DFT results

We ran r2SCAN on EuGeN2 (I-42d, tetragonal) and found that its m_e* (∥ ab) is 0.33 mₑ and its m_e*[001] is 0.31 mₑ.
When Ce2HfP6Sr3 (C2/m, monoclinic) is calculated with r²SCAN+rVV10, the m_e* is 2.10 mₑ.
When CsNp3Rb2S8 (R3m, rhombohedral) is calculated with r²SCAN+rVV10, the heat of formation is -1.61 eV atom⁻¹.
We ran r2SCAN on ScFeRuP2 (I-4m2) and found that its density of states at the Fermi level is 0.43 per eV per atom.
When AcBaN4Np (I4mm, tetragonal) is calculated with r²SCAN shifted to the HSE06 gap+SOC, the refractive index extrapolated to infinite wavelength is 3.02, the high-frequency dielectric constant is 9.10, the real refractive index (589 nm) is 3.16, the Δn(λ → ∞) is 0.087, the birefringence value (Δn) at λ = 589 nm is 0.199 and the direct-transition absorption onset at α = 1 × 10⁴ cm⁻¹ is 1.23 eV.
We ran HSE06 on BaBiMgO6Sr (F-43m, cubic) and found that its computed E_gap is 0.00 eV.
When AuCo2La6 (Immm, orthorhombic) is calculated with r2SCAN, the closest La–Co contact distance is 2.55 Å and the closest La–Au contact distance is 3.03 Å.
When RhIr5Al6 (Cmmm) is calculated with r2SCAN, the mean net atomic charge of Rh from Bader analysis is -1.72 e, the mean net atomic charge of Ir from Bader analysis is -2.38 e and the mean net atomic charge of Al from Bader analysis is 2.27 e.
When O5RbRuSr2 (Immm, orthorhombic) is calculated with HSE06, the computed E_gap is 2.70 eV.
When KZn2Ge2 (I4/mmm) is calculated with r2SCAN, the unscreened free-electron (Drude) plasma energy is 4.58 eV, the smallest principal value of unscreened ħω_p is 4.04 eV, the lowest plasmon energy ħω_pl is 12.78 eV, the fraction of incident sunlight absorbed by an opaque specimen is 52 %, the visible light transmittance of a 10 nm film is 20 % and the width of the hyperbolic region is 0.00 eV.
We ran r²SCAN+rVV10 on IrNb2S6 (C2/m, monoclinic) and found that its ε_2^inter(0.5 eV) is 5.8, its ε_2^inter(0.75 eV) is 1.3, its ε_2^inter(1 eV) is 2.1, its ε_2^inter(1.25 eV) is 3.4, its ε_2^inter(1.5 eV) is 3.7 and its ε_2^inter(2 eV) is 4.2.
We ran r2SCAN on CoNi3Pt (P21/m) and found that its shortest Ni–Ni bond length is 2.40 Å, its closest Co–Ni contact distance is 2.45 Å and its closest Co–Pt contact distance is 2.54 Å.
When Ba2CuZn (P63/mmc, hexagonal) is calculated with r²SCAN+rVV10, the shear elastic modulus is 4.6 GPa, the modulus of elasticity in tension is 12.4 GPa, the Poisson's ratio σ is 0.36, the density ρ is 4.62 g/cm^3, the B is 12.4 GPa and the universal anisotropy is 1.1.
When AuFe2Ni (P4/mmm, tetragonal) is calculated with r2SCAN, the magnetic moment at the Fe site is 3.09 Bohr magnetons, the magnetic moment at the Ni site is 0.83 Bohr magnetons and the magnetic moment at the Au site is 0.14 Bohr magnetons.
When Au7Cd16Na6 (Fm-3m, cubic) is calculated with r2SCAN, the ε_2^inter(3 eV) is 5.0 and the ε_2^inter(5 eV) is 2.2.
When AgHfTiZr (P4mm, tetragonal) is calculated with r2SCAN, the ε_2^inter(0.5 eV) is 62, the ε_2^inter(0.75 eV) is 40, the ε_2^inter(1 eV) is 32, the ε_2^inter(1.25 eV) is 45, the ε_2^inter(1.5 eV) is 47 and the ε_2^inter(2 eV) is 28.
When Pt2RbTe3 (R-3m, rhombohedral) is calculated with r²SCAN+rVV10, the shear elastic modulus is 15.6 GPa, the modulus of elasticity in tension is 39.7 GPa, the Poisson's ratio σ is 0.27, the density ρ is 7.75 g/cm^3, the B is 24.2 GPa and the universal anisotropy is 1.7.
When LiNaNpSe3 (P21/m, monoclinic) is calculated with r²SCAN+rVV10, the spacing between the uppermost valence band and the next one of like spin is 0.00 eV.
We ran r2SCAN on InRh4Ta3 (Pmma, orthorhombic) and found that its per-atom electron population of the occupied Ta(5d) states is 3.8, its occupied Ta 5d band centre relative to E_F is -2.90 eV, its per-atom electron population of the occupied Rh(4d) states is 8.3, its occupied Rh 4d band centre relative to E_F is -3.21 eV, its per-atom electron population of the occupied In(5s) states is 1.1 and its occupied In 5s band centre relative to E_F is -7.18 eV.
We ran r²SCAN+rVV10 on C4H5FO2 (P21/c, monoclinic) and found that its electron effective mass along the a axis is 1.7 mₑ, its out-of-plane (⊥ ab) electron effective mass m* is 4.9 mₑ and its m_e* along b is 6.4 mₑ.
When Ag2InLa4Rh (R-3m, rhombohedral) is calculated with r2SCAN (remark: metallic, and in good metals electrons carry most of the heat), the Pugh's ratio B/G is 7.85, the longitudinal speed of sound is 3.05 km s⁻¹, the shear-wave speed c_s is 1.01 km s⁻¹, the Debye sound velocity v_D is 1.15 km s⁻¹, the T_D is 114 K and the amorphous limit of the lattice thermal conductivity is 0.31 W/m·K.
We ran r²SCAN+rVV10 on Ba2Na3NpS6 (C2/m, monoclinic) and found that its conduction-band density-of-states effective mass is 5.5 mₑ, its effective conduction band density of states (300 K) is 3.2e+20 cm⁻³, its separation between the lowest conduction band and the next one of the same spin is 0.05 eV, its valence-band hole effective mass is 10 mₑ, its valence band DOS mass is 8.9 mₑ and its VB effective density of states at room temperature is 6.6e+20 cm⁻³.
When F6GePu (R-3m, rhombohedral) is calculated with r²SCAN+U, the maximum local spin magnetic moment μ_spin within a sphere is 3.56 Bohr magnetons.
We ran r2SCAN on Hf3Re2Tl (P4/mmm) and found that its plasma frequency ω_p is 3.30 eV, its square root of the mean-square Fermi velocity is 4.33 ×10⁵ m/s, its figure of merit ρ_0λ is 21.9 ×10⁻¹⁶ Ω m², its ω_p,min is 2.20 eV, its max. plasma freq. is 3.73 eV and its product of resistivity and electron mean free path along the most favourable axis is 17.1 ×10⁻¹⁶ Ω m².
We ran r2SCAN on K6O7Ti2 (P21/c, monoclinic) and found that its Pugh's ratio B/G is 2.04, its longitudinal speed of sound is 4.88 km s⁻¹, its shear-wave speed c_s is 2.66 km s⁻¹, its Debye sound velocity v_D is 2.97 km s⁻¹, its T_D is 330 K and its amorphous limit of the lattice thermal conductivity is 0.79 W/m·K.
We ran r²SCAN+rVV10 on AlCs9O4 (I4/mcm, tetragonal) and found that its volume is 52.9 Å3/atom.
We ran HSE06 on TlCoUS3 (Cmcm) and found that its computed minimum direct band gap is 1.95 eV.
When GeKPrSe4 (P21, monoclinic) is calculated with r²SCAN+rVV10, the mean K Bader volume is 22.2 Å^3, the mean Pr Bader volume is 20.8 Å^3, the mean Ge Bader volume is 14.7 Å^3 and the mean Se Bader volume is 36.6 Å^3.
When Mo2Ni6Rh (C2/m, monoclinic) is calculated with r2SCAN, the optical absorption per unit volume of a small spherical particle in water between 400 and 700 nm is 7.0 μm²/μm³ and the optical absorption per unit volume of a small spherical particle in water between 700 and 1350 nm is 2.3 μm²/μm³.
When Ti (P6/mmm) is calculated with r2SCAN, the resistivity–mean free path product along the worst axis is 20.4 ×10⁻¹⁶ Ω m².
We ran r²SCAN+rVV10 on BaCl6Zr (C2/c, monoclinic) and found that its magnitude of the Zr quadrupole coupling constant is 16.2 MHz and its Zr NQR frequency ν_NQR (highest line) is 4.82 MHz.
We ran r2SCAN on Ba2HfO6Tc (Fm-3m, cubic) and found that its heat of formation is -3.04 eV atom⁻¹.